DFT results

The Sb_Si defect in disilicon dinitride oxide in Cmc21, orthorhombic (charge 0, spin 1/2, about C1 symmetry) was studied in HSE06, where its net unpaired spin on all nitrogen atoms combined equals 0.35 electrons, its net unpaired spin on all oxygen atoms combined equals 0.25 electrons, its net unpaired spin on all antimony atoms combined equals 0.38 electrons and its net unpaired spin on all silicon atoms combined equals 0.03 electrons.

Vanadium at the silicon position in alpha-quartz silica in P3221, trigonal (charge 0, spin 1/2, about C2 symmetry, nucleus: Si with 4 O at 1.61 to 1.62 Å, 3.14 Å from the atom with the most spin, mean of 2 alike) was studied in HSE06 (remark: the isotropic part lacks core polarization), where its isotropic HFCC of ²⁹Si equals -14.4 MHz and its ²⁹Si anisotropic hyperfine parameter b (with A∥ = a + 2b) equals -1.30 MHz.

The Pt_i defect in diplatinum silicide in I4/mmm, tetragonal (in an open site, not as a dumbbell, lowest such form found) was studied in RPBE + dilute-defect thermodynamics (remark: not checked against measurements), where its Arrhenius formation energy at 300 °C at exact stoichiometry equals 2.56 eV, its effective defect formation energy E_f,eff from the local Arrhenius slope of concentration at 300 °C, off-stoichiometric with 0.2 at.% excess Pt equals 2.04 eV and its effective defect formation energy E_f,eff from the local Arrhenius slope of concentration at 300 °C, off-stoichiometric with 0.2 at.% excess Si equals 3.45 eV.

Rh(acetylacetonato)3 on (111)-oriented Rh with predeposited Si at an areal density of 15.9 atoms/nm² (1.57 nm² cell, acac: acetylacetonate) was studied in r2SCAN+rVV10//rev-vdW-DF2 (remark: the same calculation in rev-vdW-DF2 missed its lab check on clean surfaces; the slab's lower magnetic state isn't used), where its binding energy to the surface (negative if bound) equals -0.71 eV.

The reaction La-O + H2O → La-OH + H-O of one molecule with one La-O bond in LaAlO3 glass (mean over 3 typical bonds) was studied in r2SCAN+rVV10 (remark: this method missed its lab check on reaction energies; a learned potential made the glass; the search is unsure in glasses with a metal; many such bonds gave no path; at some sites the attacked bond doesn't fully break; at some sites it includes a lasting rearrangement of the glass), where its energy of reaction from the separated gas molecule and glass, negative when energetically favored equals -0.38 eV.

h-BN-like GaN with 33.3% Y substitution on the cation sublattice, layers constrained to be planar (clamped to the wurtzite phase's (0001) plane at -2% biaxial strain, one quasi-random Ga32Y16N48 cell) was studied in r2SCAN+rVV10 (remark: not checked against measurements), where its energy above the wurtzite film equals 401.7 meV per formula unit.

the Co-doped Σ3 (111)[1-10] coherent twin grain boundary of fcc Cu (substituting for Cu, 3.01 solute atoms per nm²) was studied in PBEsol + Landauer transport (remark: the same calculation in r2SCAN missed its lab check on pure metals' clean boundaries; the solute hardly binds there; the solute's site lies off the boundary plane; the functionals differ widely on the added resistance; what a magnetic solute adds depends strongly on the functional; may not be converged), where its spin-up resistance-area product equals 0.165 fΩ m² and its spin-down areal resistance equals 1.11 fΩ m².

Within r2SCAN-D4//ωB97X-D3(BJ), gaseous NbO(NH2)3 (name: triamidooxoniobium) (remark: not checked against measurements; a structure keeps a stray imaginary mode) is found to have an ionisation energy (vertical) of 8.39 eV, an adiabatic IE of 8.46 eV and an adiabatic electron affinity EA_ad of -0.04 eV.